With r2SCAN meta-GGA, we obtain for tetragonal W2Ru5GaB2 in #127 a ρλ along the worst axis of 106 ×10⁻¹⁶ Ω m². With r2SCAN meta-GGA, we obtain for tetragonal ordered Hf0.5Zr0.5PdAuIn in #115 a ρλ along the worst axis of 13.9 ×10⁻¹⁶ Ω m². With r2SCAN meta-GGA, we obtain for monoclinic Y3RuAl3 in #12 a ρλ along the worst axis of 57.6 ×10⁻¹⁶ Ω m². Calculations on hexagonal BaPt2Zn3 in #191 with r2SCAN meta-GGA yield a ρλ along the worst axis of 21.3 ×10⁻¹⁶ Ω m².